crystal	space group	case	theory	remark	result
W (tungsten)	Im-3m	ordered Pd-for-W substitution (1 per 16 W sites), uncharged W15Pd ordered cell, symmetry Pm-3m, pulled along [100] under uniaxial stress	DFT (r2SCAN)	not checked against measurements; earlier instabilities weren't tested	ideal tensile strength σ_ideal at the first Cauchy stress maximum 24.7 GPa; critical engineering strain ε_c at peak tensile stress 15 %; relative change in theoretical tensile strength σ_th vs. the pure host -23.7 %
O vacancy with added 2 H near the interface of SiO2 on Si(001) (model 2)	-	1.4 Å into the a-SiO2 from interface 1	HISS	one site in one model; shallow levels aren't counted	stable charge state throughout the Si band gap 0.00 e
interstitial H in amorphous In-Si oxide (In:Si = 14:1)	-	152-atom sample no. 2, Fermi level at the conduction band minimum, against ½H2	DFT (r2SCAN)	a learned potential made the glass; not checked against measurements; the trap may ionise in a larger cell; includes a lasting rearrangement of the glass	formation energy of the charge -1 defect at its most stable site as an OH group with two electrons trapped alongside 0.30 eV
wurtzite aluminum nitride	P6_3mc	substitutional rhenium on the aluminum site, charge state +4	DFT (r2SCAN)	such values missed their lab check	initial-state N 1s core-level binding energy shift relative to the pristine crystal, averaged over 3 atoms at 1.8 Å from the defect center (lower value of 2 inequivalent site types at that distance) 4.57 eV; initial-state N 1s core-level binding energy shift relative to the pristine crystal for an atom 1.8 Å from the defect center (higher value of 2 inequivalent site types at that distance) 4.73 eV; initial-state N 1s BE shift vs. pristine bulk (one atom, 3.0 Å from defect center) 2.20 eV
cubic BAs	F-43m	interstitial P, in the lowest form on its migration path	DFT (r2SCAN)	a rival form or path lies close; not checked against measurements	lowest diagonal component of the elastic dipole tensor in its principal axes, for charge state +1 and a Fermi level at the valence band edge (positive if it swells the crystal) 16.3 eV; elastic dipole tensor, middle principal component, q = +1, E_F at VBM, positive if the defect expands the lattice 17.7 eV; highest elastic dipole principal value for the defect with charge +1, Fermi level at the top of the valence band (expansion positive) 37.7 eV
diamond cubic silicon	-	substitutional calcium impurity	hybrid DFT (HSE06)	a charge may not be stable; not converged with the cell's size	zero-phonon line for hole capture in charge state -1 0.60 eV
bare p(2×2) buckled-dimer (100) surface of germanium modified by adding 15.6 fluorine atoms per square nanometer	-	recoil ejection of F from the surface, fluorine at the very top of the slab, attached through 1 F–Ge bond, recoiling perpendicularly outward, 0 K, 1.28 nm² cell	r²SCAN molecular dynamics	this method missed its lab check on differences between elements' cohesive energies; from the kinematics of one elastic head-on hit from behind, so not a sputtering threshold	minimum incident He ion energy to reach the recoil threshold 11.1 eV; minimum incident Ne ion energy to reach the recoil threshold 6.41 eV; minimum incident Ar ion energy to reach the recoil threshold 7.33 eV; minimum incident Kr ion energy to reach the recoil threshold 10.6 eV; minimum incident Xe ion energy to reach the recoil threshold 14.5 eV; lowest primary electron energy able to impart the threshold recoil 52.7 keV
NH2 adsorbed on the (211) face of iridium with an existing adlayer of 1.6 acac/nm²	-	1.82 nm² cell, acac: acetylacetonate	rev-vdW-DF2	the layer has a lower arrangement that the search missed; the search may have missed a lower arrangement of the layer	q_Bader(ads) -0.24 e; ΔΦ (after minus before adsorption) -0.19 eV; highest harmonic wavenumber of the adsorbate 3453 cm^-1
adsorbate-free NiAl(110)	-	ordered monolayer of the thiol C8H18S (R-SH → RS* + ½ H2, R = octyl), surface density 4.33 molecules per nm², 1 in each cell	BEEF-vdW on rev-vdW-DF2 geometries	this kind of calculation missed its lab check; such changes were mostly too negative	work function shift relative to the uncoated surface -1.21 eV
bare Cu(100)	-	ordered monolayer of the amine C6H7N (R-NH2 → RNH2*, R = phenyl), 3.94 molecules per nm², 2 per cell	rev-vdW-DF2	this kind of calculation missed its lab check; not every molecule is bonded to the surface	coating thickness t (highest atom of the surface before coating to highest atom of the monolayer, H ignored) 5.6 angstrom
amorphous In-Ga-Zn-O (In:Ga:Zn = 4:1:1)	-	O atom (bonded to 3 In and 1 Ga; 3.65 Å from the defect) at interstitial H (charge -1; as a hydroxyl; nearest metals Zn at 2.4 Å, In at 2.5 Å, Zn at 2.7 Å, In at 2.8 Å and In at 3.0 Å)	HSE06 on r²SCAN geometries	such values missed their lab check; a learned potential made the glass; it may ionize in a larger cell; metals trap two of the electrons, and in HSE06 such forms are almost never as stable as charge +1	¹⁷O NMR quadrupolar coupling parameter C_Q -3.02 MHz
bare tetragonal SrTiO3(001), TiO2-ended	-	ordered monolayer of the sulfonic acid C6H6O3S (R-SO3H → RSO3* + H*, R = phenyl, H* on a surface anion), 2.2 molecules per nm², 2 per cell	BEEF-vdW on rev-vdW-DF2 geometries	not checked against measurements	reaction energy per molecule relative to the uncoated surface and gas-phase molecules (negative = favorable) -2.44 eV